Calculated properties

We ran r²SCAN+rVV10 on C15H15FN2O2 (#2) and found that its distance to the next valence band is 0.00 eV. When the 197Au Mössbauer spectrum of DyNi4Au (F-43m) is calculated with r2SCAN, the quadrupole splitting (Au) is 0.00 mm/s. We ran r2SCAN on Ti2PtAl (#71) and found that its volume is 15.7 Å³/atom. We ran r²SCAN+rVV10 on BaSeS3 (#11) and found that its bulk over shear modulus is 2.79, its longitudinal sound speed is 3.26 km/s, its transverse sound speed is 1.61 km/s, its mean sound speed is 1.80 km/s, its Debye temperature is 180 K and its minimum lattice thermal conductivity is 0.40 W/(m K). When Ti2MoGe (#123) is calculated with r2SCAN, the theoretical band gap is 0.00 eV. We ran r2SCAN on recoil-free γ-ray resonance absorption by antimony-121 in Hf5FeSb2 (#140) and found that its isomer shift against InSb (Sb) is 2.29 mm/s, its quadrupole coupling (Sb) is -6.20 mm/s, its field gradient Vzz (Sb) is 14.2 ×10²¹ V/m² and its field gradient's asymmetry (Sb) is 0.81. We ran r²SCAN+U+rVV10 on TlVSbCl6 (#149) and found that its volume is 29.4 Å³/atom. We ran r2SCAN on Zr6Ni16Ge7 (#225) and found that its shear modulus is 91.1 GPa, its Young's modulus is 236 GPa, its Poisson ratio is 0.29, its density is 8.56 g/cm³, its hydrostatic bulk modulus is 190 GPa and its universal anisotropy index is 0.00. We ran r²SCAN with spin–orbit coupling on Li6Sr3Nb2O11 (#51) and found that its valence spin splitting is 0.00 meV, its valence spin splitting coefficient α is 0.00 eV Å, its conduction spin splitting is 0.00 meV and its conduction spin splitting coefficient α is 0.00 eV Å. When Tl2PuTa3O12 (#166) is calculated with HSE06, the theoretical band gap is 2.42 eV. When MgAu3Al2 (#123) is calculated with r2SCAN, the nearest neighbours (Au–Al) is 2.71 Å and the nearest neighbours (Mg–Au) is 2.87 Å. We ran r2SCAN on Ta6NbRu (I4/mmm) and found that its nearest neighbours (Ta–Nb) is 2.79 Å, its nearest neighbours (Ta–Ru) is 2.79 Å and its nearest neighbours (Ta–Ta) is 2.83 Å.